the first transition state in the aqueous cleavage of the Si-N bond of Si(OH)3-N(SiH3)2 (a cluster model of silicon nitride) by HF with acetic acid (3 further explicit waters, etchant at 1 mol/L, its parts already together, associative path; at this point: Si-F forms) was studied in B3LYP-D4/C-PCM, where its Si–N(leaving group) distance equals 1.719 Å, its unsigned wavenumber of the imaginary mode equals 127 cm^-1, its d(Si–F) of the forming bond equals 2.281 Å and its entering group–reaction centre–leaving group angle equals 81 deg.

the gas-phase dissociative ionization e⁻ + GaHEt → GaH + C2H5⁺ + 2 e⁻ was studied in B2GP-PLYP-D3(BJ)//ωB97X-D3(BJ) (remark: not checked against measurements), where its minimum energy thermochemically required for the reaction at 0 K equals 9.37 eV.

Within scalar-relativistic MP2, a neutral Ca atom interacting with a neutral Rh atom in vacuum (lowest-energy state found, with respect to the isolated atoms) (remark: not checked against measurements) is found to have an E_int at R = 0.7 Å of 529.5 eV, an E_int at R = 0.8 Å of 304.7 eV, an E_int at R = 0.9 Å of 178.9 eV, an E_int at R = 1 Å of 107.8 eV, an E_int at R = 1.1 Å of 65.56 eV and an E_int at R = 1.2 Å of 39.26 eV.

An N atom (in C6H18HfN3; bonded to 2 C and Hf) of the adsorbed product of the step Hf(NMe2)4 → Hf(NMe2)3* + NMe2* on bare GaN(10-10) (coverage 1.01 per nm²) was studied in PBEsol ΔSCF on r²SCAN+rVV10 geometries (remark: not checked against measurements; the product may have lower forms), where its N 1s ΔBE (ref.: N bound to 2 C and 1 Hf in gaseous Hf[N(CH3)2]4) equals 0.35 eV.

Within rev-vdW-DF2//r²SCAN+rVV10, CF₃COOH adsorbed on the α-cristobalite SiO₂ (101) surface with 2.4 OSiMe3 nm⁻² and 2.4 OH nm⁻² (adsorbed as the whole molecule, 0.61 per square nanometre) (remark: not checked against measurements; distant slab atoms move, so it may depend on the cell's size; one of several forms of this termination; at best metastable, as a reacted form is lower in r2SCAN+rVV10) is found to have an electronic adsorption energy ΔE_ads, exothermic negative of -0.79 eV.

Within r²SCAN, the Σ7 (111) twist grain boundary in fcc Ag is found to have a radius of the largest empty sphere, measured to the nearest atom center of 2.06 Å.

the third intermediate in the aqueous cleavage of the Si-N bond of Si(OH)2F-NHSiH3 (a cluster model of silicon nitride) by water (helped by H3PO4) (3 further explicit waters, etchant at 1 mol/L, associative path; at this point: adduct) was studied in B3LYP-D4/C-PCM, where its Si–N(leaving group) distance equals 1.946 Å.

The Te(O) defect in β-Ga₂O₃ (C2/m) (on O bonded to 3 Ga at 1.91 Å on average, magnetization 1 μB per cell at charge +1 and 0 μB per cell at charge 0) was studied in DD-r²SCAN + one-dimensional multiphonon theory with HSE06 coupling (remark: one charge is never the lowest (negative U); the host also self-traps holes; from an extrapolated curve; such values missed their lab check badly, and real capture can be far faster), where its direct multiphonon hole capture cross-section at 300 K, charge state 0 equals 2.5e-23 cm².

Within PBE0-D3(BJ)//ωB97X-D3(BJ), the formation of the Sc(OH)₂⁺/OH⁻ ion pair in electron collisions with free Sc(OH)₃ molecules (remark: not checked against measurements) is found to have a minimum energy thermochemically required for the reaction at 0 K of 9.67 eV.

Within r²SCAN+rVV10, the reaction N-H* + Ru(dmpd)2 → N-Ru(dmpd)* + Hdmpd (Ru(dmpd)2 = bis(2,4-dimethylpentadienyl)ruthenium) on AlN(0001), with NH2 on three in four of the top Al atoms and NH3 on the rest (1.00 nm² cell) (remark: not checked against measurements; the polar slab has an unscreened field) is found to have an adsorbed-product state energy with respect to the isolated reactants of 1.58 eV, a ΔE_rxn (separated reactants → separated products) of 3.11 eV, a ΔE_rxn (separated reactants → separated products, surface annealed) of -0.02 eV and an E_des of the gaseous product of 1.53 eV.

Within rev-vdW-DF2, atomic I adsorbed on Al-terminated γ-TiAl(110) (remark: this method missed its lab check on binding energies) is found to have a G_ads (harmonic), 10 Pa, 200 °C of -1.61 eV, a G_ads (harmonic), 10 Pa, 300 °C of -1.41 eV and a G_ads (harmonic), 10 Pa, 400 °C of -1.21 eV.

Within HSE, a Si atom (bonded to 4 O at 1.58 to 1.64 Å; 5.3 Å into the amorphous SiO2 from the interface) in a stack of amorphous ZrO2 on amorphous SiO2 (remark: one small model of the interface) is found to have a net charge on Si from ground-state IAO population analysis of 1.85 e.

The As(Si)–Pt(Si) complex in c-Si (charge -1, spin 1, about C3v symmetry, nucleus: Si with 4 Si at 2.36 Å, 7.69 Å from the atom with the most spin, mean of 6 alike) was studied in PBEsol on HSE06 geometries (remark: the ground state is unsure; sensitive to the k-mesh; rough, as it's sensitive to the k-mesh; the isotropic part lacks core polarization), where its ²⁹Si isotropic hyperfine coupling constant equals -2.57 MHz and its anisotropic part b of the silicon-29 hyperfine interaction (where A∥ = a + 2b) equals -0.88 MHz.

Within transition-state theory on optB88-vdW//r²SCAN+rVV10, the reaction [C4H9S]* + MoO2Cl2 → Cl* + [C4H9S]MoO2Cl at a full inhibitor layer of butanethiol (bound by BuSH + OH* → C4H9S* + H2O; 3.0 per nm²), less one molecule per cell, on hydroxylated monoclinic ZrO₂(1̄11) with 4.5 bridging OH nm⁻² (A = 1.33 nm², P = 10 Pa) (remark: not checked against measurements; no saddle was found; the adsorbed product is only the whole precursor, with a bridging ligand; the products lie above the transition state; with estimated vibrations) is found to have a log10 of the site-normalised net rate (s⁻¹) at 250 °C, parallel reactions not considered of -2.1, a log10 of the site-normalised net rate (s⁻¹) at 400 °C, parallel reactions not considered of 2.8 and a log10 of the site-normalised net rate (s⁻¹) at 550 °C, parallel reactions not considered of 3.9.

Within ωB97M-V//ωB97X-D3(BJ), the gas-phase ion-pair formation e⁻ + GaMe3(OH2) → GaMe2(OH2)⁺ + CH3⁻ + e⁻ (remark: not checked against measurements) is found to have a minimum energy thermochemically required for the reaction at 0 K of 8.30 eV.

Within binary-encounter-Bethe (BEB) theory on Hartree-Fock orbitals with an ωB97M-V threshold, gaseous TiOI2 (name: diiodooxotitanium) (remark: not checked against measurements; Hartree-Fock's electronic state may differ from DFT's) is found to have a total cross section for ionization by electron impact at 10 eV of 0.0177 Å², a total cross section for ionization by electron impact at 12 eV of 0.970 Å², a total cross section for ionization by electron impact at 15 eV of 3.49 Å², a total cross section for ionization by electron impact at 20 eV of 7.19 Å², a total cross section for ionization by electron impact at 30 eV of 11.3 Å² and a total cross section for ionization by electron impact at 50 eV of 13.9 Å².

The In(Ta) defect in B-Ta₂O₅ (optimal growth conditions for doping, In at -3.33 eV and Ta at -8.07 eV on a chemical-potential scale where the pure elements are 0) was studied in r²SCAN with HSE06 band edges (remark: not checked against measurements), where its E_f(q = 0, E_F = E_VBM) equals 4.43 eV, its E_f(q = -2, E_F = E_VBM) equals 6.29 eV and its defect formation energy with E_F halfway between the VBM and CBM equals 1.55 eV.

the post-reaction complex of the ligand exchange AlF₃ + BCl₃ → AlClF₂ + BCl₂F in the gas phase (S = 0) was studied in ωB97X-D3(BJ), where its entropy relative to the separated reactants at 298 K and 1 bar equals -147.9 J/(mol K), its Al–Cl distance for the extra bond between the two reactants equals 2.21 Å, its Al–Cl Mayer BO (additional inter-reactant bond) equals 0.79, its F–B distance for the extra bond between the two reactants equals 1.50 Å, its F–B Mayer BO (additional inter-reactant bond) equals 0.69 and its Hirshfeld partial charge summed over the first reactant's atoms equals 0.04 e.

Within ωB97M-V/SMD//B3LYP-D4 with 12 explicit outer waters plus a DLPNO-CCSD(T) correction found without them, the aqueous equilibrium [VO(OH)3] + Cl⁻ + H2O + H⁺ ⇌ [VO2Cl(H2O)3] (remark: not checked against measurements, and ωB97M-V/SMD's mean absolute error on binding constants is 1.8 log units; a large T1 diagnostic) is found to have a log10(K_eq) at T = 25 °C of 6.8.

Within optB88-vdW//rev-vdW-DF2, CH₃NC(CH₂)NCH₃(ads) → CH₃NC(CH₂)NCH₂(ads) + H(ads) on Si-terminated NiSi₂(111) (remark: the same calculation in rev-vdW-DF2 missed its lab check; the barrier may be too low, as DFT didn't follow the whole path) is found to have an activation energy from the adsorbed reactant of 1.12 eV.

Within r²SCAN+rVV10, La-doped tetragonal (P42/nmc) ZrO₂ with La on 6.25% of cation sites and compensating vacancies on 1.56% of O sites (Zr₃₀La₂O₆₃ SQS supercell, one configuration, matched to the polar phase's (001) plane at -2% biaxial strain, own lowest-energy orientation) is found to have an average volume per cation of 34.01 Å^3 and a (σ_xx + σ_yy)/2 with z along the plane normal, tensile positive of -3.5 GPa.

Within r²SCAN, an O atom (bonded to 2 In, 1 Ga and 1 Zn; 2.99 Å from the defect) at an O vacancy holding one H (charge -1; as H on metal; the missing O was bonded to 2 In and 2 Zn; nearest metals Zn at 2.0 Å, In at 2.3 Å, In at 2.4 Å, Ga at 2.5 Å and Zn at 2.6 Å) in amorphous 3:1:1 indium-gallium-zinc oxide (remark: not checked against measurements; a learned potential made the glass; it may ionize in a larger cell; metals trap two of the electrons, and in HSE06 such forms are almost never as stable as charge +1; without the cell's charged background, about 0.2 eV higher per unit of positive charge; with the core hole its sign may differ) is found to have an initial-state O 1s core-level binding energy shift relative to the O average in the defect-free film of 0.85 eV and an initial-state ΔBE(O 1s) vs. the same atom without the defect of 0.18 eV.

Within rev-vdW-DF2, Ga in place of one Ni atom 0.3 Å below the Ni/Si-terminated NiSi(111) surface (axes b < a < c, Ga relaxes off the site) is found to have a vertical offset of Ga above the highest atoms of the clean substrate of 0.54 Å, an off-center displacement of Ga of 0.88 Å, a shortest Ga–Si distance of 2.45 Å, a shortest Ga–Ni distance of 2.75 Å, a Bader effective charge of Ga of 0.18 e and a largest shift in a host atom's position of 0.39 Å.

The La(Al) defect in Al₃YN₄ (Cm) (atomically ordered alloy, substitution at the 2a Wyckoff site, 4 neighbouring N atoms, average site–N distance 1.96 Å) was studied in r²SCAN (remark: this charge state isn't settled), where its closest lanthanum–nitrogen distance, charge state +1 equals 2.30 Å and its off-center distance of the La dopant, charge state +1 equals 0.09 Å.

An O atom (bonded to 1 In, 1 Ga and 1 Zn at 1.85 to 2.17 Å) in amorphous In-Ga-Zn oxide (In:Ga:Zn = 1:3:2) (defect-free, quenched sample 7) was studied in LAK on r²SCAN geometries (remark: such values missed their lab check; a learned potential made the glass), where its ¹⁷O quadrupole coupling C_Q (eQV_zz/h) equals 3.17 MHz.

Within ωB97M-V//ωB97X-D3(BJ), the gas-phase ion-pair formation e⁻ + IrOI2 → IrI2⁺ + O⁻ + e⁻ (remark: not checked against measurements; a ground state's spin is unsure) is found to have a minimum energy thermochemically required for the reaction at 0 K of 11.80 eV.

a neutral Na atom interacting with a neutral Cd atom in vacuum (CM-frame energies, classical scattering off the repulsive wall of the lowest electronic state found) was studied in scalar-relativistic LDA (remark: not checked against measurements), where its cross section for momentum transfer at an energy of 100 eV equals 3.55 Å², its cross section for momentum transfer at an energy of 300 eV equals 2.10 Å², its cross section for momentum transfer at an energy of 1000 eV equals 1.03 Å² and its cross section for momentum transfer at an energy of 3000 eV equals 0.488 Å².

the gas-phase dissociative ionization e⁻ + W(CO)5(NH3) → W(CO)5 + NH3⁺ + 2 e⁻ was studied in B2GP-PLYP-D3(BJ)//ωB97X-D3(BJ) (remark: not checked against measurements), where its minimum energy thermochemically required for the reaction at 0 K equals 11.56 eV.

MoF6 adsorbed on disordered RuO₂ layer on Ru(0001), with 3.8 OH per nm² (a model of ruthenium's native oxide) (supercell area of 1.57 nm²) was studied in rev-vdW-DF2//r²SCAN+rVV10 (remark: not checked against measurements; a structure isn't fully relaxed; its electronic state is in doubt; one patch of a glass that a learned potential made; the reference surface relaxed to a lower form), where its molecular adsorption energy (negative if bound) equals -1.15 eV.

dissociative electron ionisation of an isolated RuBr(CO)₄ molecule into Ru(CO)₄⁺, atomic bromine and 2 outgoing electrons was studied in B2GP-PLYP-D3(BJ)//ωB97X-D3(BJ) (remark: not checked against measurements), where its minimum energy thermochemically required for the reaction at 0 K equals 10.00 eV.

polar orthorhombic (Pca21) HfO₂ with Mn on 6.25% of the cation sites and compensating vacancies on 3.12% of the O sites (fully relaxed Hf₃₀Mn₂O₆₂ supercell, one special quasi-random structure) was studied in GGA-PBEsol (remark: not checked against measurements), where its tr(ε_∞)/3 equals 5.15.

Within r²SCAN+rVV10, the etch step (*Ge)2(*SiH)GeH + Br(g) → (*Ge)2(*SiH)Ge• + HBr(g) (Br• taking H) on H-covered Si₀.₅Ge₀.₅(100) surface (2×1, 1 H on each dimer atom) (in-plane cell area of 1.22 nm²) (remark: not checked against measurements; one random arrangement of the alloy; without the halogen atom's spin-orbit coupling) is found to have a ΔE (separated reactants → separated products) of -0.83 eV and a relative energy of the adsorbed product state (separated reactants = 0) of -1.11 eV.